Calculated properties

DFT (r2SCAN) gives Ba2Ge5N8 (space group Pmn21) an electronic band gap at the r2SCAN level without SOC of 2.55 eV.

DFT (r2SCAN) gives CoLaS3 (space group Pnma) an electronic band gap at the r2SCAN level without SOC of 0.36 eV.

DFT (r2SCAN) gives SnSr2S3 (space group Immm) an electronic band gap at the r2SCAN level without SOC of 1.72 eV.

DFT (r2SCAN) predicts that Cu2ZnSiSe2S2 (space group Fmm2) has an electronic band gap at the r2SCAN level without SOC of 1.21 eV.

DFT (r2SCAN) predicts that CdIn2SnBr6 (space group P4mm) has an electronic band gap at the r2SCAN level without SOC of 1.30 eV.

DFT (r2SCAN) predicts that C6H12BNO6 (space group C2221) has an electronic band gap at the r2SCAN level without SOC of 5.32 eV.

DFT (r2SCAN) predicts that HfCu2Ba2S5 (space group C2/m) has an electronic band gap at the r2SCAN level without SOC of 0.41 eV.

When Ta2ZnO6 (Pbcn) is measured, the band gap is 4.36 eV. DFT (r2SCAN) predicts that Ta2ZnO6 (space group P321) has an electronic band gap at the r2SCAN level without SOC of 3.64 eV.

DFT (r2SCAN) predicts that otavite (CdCO3) (space group R-3c) has an electronic band gap at the r2SCAN level without SOC of 3.47 eV.

DFT (r2SCAN) predicts that IrNa2KBr6 (space group R3) has an electronic band gap at the r2SCAN level without SOC of 2.28 eV.

DFT (r2SCAN) gives ScTlF4 (space group C2/c) an electronic band gap at the r2SCAN level without SOC of 4.94 eV.

DFT (r2SCAN) predicts that LaLiP4O12 (space group C2/c) has an electronic band gap at the r2SCAN level without SOC of 6.20 eV.